Computed values

Ge3SSe2Te3 in P3m1, no. 156 was studied in HSE06 hybrid DFT (remark: doubtful: it includes the strain energy of another functional's geometry), where its E_form equals 0.03 eV atom⁻¹.
NbMo3Se7Te in P3m1, no. 156 was studied in r2SCAN+D3(BJ), where its E_form equals -0.74 eV atom⁻¹.
La3Si2C2 in I4/mmm, no. 139 was studied in HSE06 hybrid DFT, where its E_form equals -0.37 eV atom⁻¹.
Within PET-MAD-S 1.6 (machine-learned potential), Sc6Zn4CdSi in Cmmm, no. 65 is found to have an E_form of -0.46 eV atom⁻¹.
Au5In in P-62m, no. 189 was studied in GGA-PBEsol, where its E_form equals -0.11 eV atom⁻¹.
Within PET-OMat-S (machine-learned potential), As3SeS2Cl3 in P1, no. 1 (P1-ordered, unlike-pair fraction 53%) (remark: doubtful: it includes the strain energy of another functional's geometry) is found to have an E_form of -0.43 eV atom⁻¹.
Within r2SCAN meta-GGA, BaSeP2O8 in C2/m, no. 12 is found to have an E_form of -2.18 eV atom⁻¹.
TlCdCrF6 in P312, no. 149 was studied in HSE06 hybrid DFT (remark: doubtful: it includes the strain energy of another functional's geometry), where its E_form equals -2.56 eV atom⁻¹.
Within r2SCAN meta-GGA, K2Ag2TiSe4 in C222, no. 21 is found to have an E_form of -1.07 eV atom⁻¹.
Within DFT-LDA, Mn2RuInN in P4/mmm, no. 123 is found to have an E_form of -0.20 eV atom⁻¹.
Within r2SCAN meta-GGA, RbIn2TlSe4 in P-6m2, no. 187 is found to have an E_form of -0.84 eV atom⁻¹.
Sr2CrO3H in Immm, no. 71 was studied in r2SCAN meta-GGA (remark: not the ground state), where its E_form equals -2.39 eV atom⁻¹.
Within GGA-PBEsol, Ti5SnGa2O2 in Amm2 is found to have an E_form of -1.23 eV atom⁻¹.
Within BLYP+D3(BJ), In4GaAsSb4 in Imm2 (remark: doubtful: it includes the strain energy of another functional's geometry) is found to have an E_form of -0.08 eV atom⁻¹.
SrCoRh4P2 in Immm was studied in RPA@r2SCAN (remark: doubtful: it includes the strain energy of another functional's geometry), where its E_form equals -0.62 eV atom⁻¹.
Within DFT-LDA, ordered TiSi0.75Ge0.25 in P2/m, no. 10 (remark: doubtful: it includes the strain energy of another functional's geometry) is found to have an E_form of -0.58 eV atom⁻¹.